| Compound | Space group | Case | Method | Remark | Formation energy [eV] |
|---|---|---|---|---|---|
| Zn3 Zr2 | P4/mbm | neutral vacancy on the Zn sublattice (4-fold site), 30-site supercell, μ_Zr at the Zr-rich limit | PET-OMAD-S (machine-learned potential) | - | 1.95 |
| As1 Np1 Se1 | P4/nmm | neutral vacancy on the Np sublattice, 24 atoms per supercell, pure elements as reference | PBEsol | doubtful | 2.70 |
| Mg3PdGa2Al3 | P31m | neutral Al vacancy, 27-atom cell, from the pure elements | r²SCAN | - | 1.51 |
| Mg4Ag3Sn | R-3m | neutral Sn vacancy, 32-atom cell, from the pure elements | PBEsol | - | 0.61 |
| PtPd6Cu | P4/mmm | neutral Cu-on-Pt antisite, 32-atom cell, from the pure elements | PET-OMAD-S (machine-learned potential) | - | -0.14 |
| Co1 Mg6 Sn2 | P-62m | neutral Sn-on-Mg antisite (8-fold site), 27 atoms per supercell, pure elements as reference | PBEsol | doubtful: a label or description may not fit the structure that was computed | -0.51 |
| Si8 Ti1 W2 Zr1 | C222 | neutral Ti-on-Si antisite (next to 5 Si, 1 Ti, 3 W and 1 Zr), 24 atoms per supercell, pure elements as reference | PBEsol | - | 0.69 |
| Cu1 Pt3 Sc2 Si4 | P-4m2 | neutral vacancy on the Pt sublattice (12-fold site), 40 atoms per supercell, pure elements as reference | OFR2 | doubtful: it includes the strain energy of another functional's geometry | 2.55 |
| Be1 Cd2 Mg1 Te4 | Cm | neutral vacancy on the Be sublattice, 48 atoms per supercell, pure elements as reference | PBEsol | doubtful: it relaxed to a cell whose proportions differ from the given one's by over 8% | 1.82 |
| Cu1 Ir1 Mg4 | P4/mmm | neutral C interstitial, 24 atoms per supercell, pure elements as reference | optPBE-vdW | - | 1.71 |
| Ge1 La1 N1 Ni2 | C2/c | neutral vacancy on the Ni sublattice, 30 atoms per supercell, pure elements as reference | r2SCAN+rVV10 | doubtful: it includes the strain energy of another functional's geometry | 1.43 |
| Ir1 Rh2 W1 | Amm2 | neutral Ir-on-W antisite (site 2 of 2), 32 atoms per supercell, pure elements as reference | PBEsol | - | 1.71 |
| Cu1 K1 Te1 | P-6m2 | neutral vacancy on the K sublattice, 24 atoms per supercell, pure elements as reference | LDA | doubtful: it includes the strain energy of another functional's geometry | 2.11 |
| Ag2 Sb1 Sn1 Te4 | P2/m | neutral Te-on-Sb antisite, 32 atoms per supercell, pure elements as reference | r2SCAN+SOC | doubtful: it includes the strain energy of another functional's geometry | 0.55 |
| C2 Hf3 Sn2 Zr1 | P3m1 | neutral vacancy on the C sublattice (next to 3 Hf and 3 Zr), 32 atoms per supercell, pure elements as reference | r2SCAN+SOC | - | 3.39 |
| Ba2 O13 Zr6 | C2/m | neutral Ba-on-Zr antisite (site 2 of 3), 42 atoms per supercell, pure elements as reference | r2SCAN+rVV10 | - | -0.35 |
| Cu2 Pd1 Sn1 | Pmn2$_{1}$ | neutral Pd-on-Cu antisite (site 2 of 2), 32 atoms per supercell, pure elements as reference | PET-MAD-S 1.6 (machine-learned potential) | - | -0.67 |
| Al1 Ba1 Pd1 Sr1 | R3m | neutral vacancy on the Pd sublattice, 28 atoms per supercell, pure elements as reference | PBEsol | - | 2.20 |
| B1 Ge2 Mn6 | P31m | neutral Mn-on-Ge antisite, 27 atoms per supercell, pure elements as reference | PET-OMat-S (machine-learned potential) | - | 1.10 |
| B4P2AsSb | R3m | neutral P vacancy (site 2 of 2), 72-atom cell, from the pure elements | r²SCAN | - | 5.66 |
| Cd1 O4 Si1 Zn1 | Cm | neutral vacancy on the Cd sublattice (6-fold site), 28 atoms per supercell, pure elements as reference | BLYP+D3 | doubtful: it includes the strain energy of another functional's geometry | 4.58 |
| Cr5 V3 | Im-3m | neutral vacancy on the Cr sublattice (next to 2 Cr and 6 V), 32-site supercell, μ_Cr at the Cr-rich limit | HSE06 | doubtful: it includes the strain energy of another functional's geometry | 2.52 |
| Mg5In2Ga | C2/m | neutral Mg interstitial, 32-atom cell, from the pure elements | r2SCAN+SOC | doubtful: it includes the strain energy of another functional's geometry | 0.86 |
| Y8As3Te4Se | R-3m | neutral Te interstitial, 32-atom cell, from the pure elements | HSE06 | doubtful: it includes the strain energy of another functional's geometry | 2.60 |